Computed values

Within binary-encounter-Bethe (BEB) theory on G0W0 levels//ωB97X-D3(BJ), gaseous SiMe2Ph (name: dimethyl(phenyl)silicon) (remark: not checked against measurements) is found to have a total electron-impact ionization cross section at 8 eV of 0.163 Å², a total electron-impact ionization cross section at 10 eV of 0.791 Å², a total electron-impact ionization cross section at 12 eV of 2.02 Å², a total electron-impact ionization cross section at 15 eV of 4.71 Å², a total electron-impact ionization cross section at 20 eV of 10.3 Å² and a total electron-impact ionization cross section at 30 eV of 18.0 Å².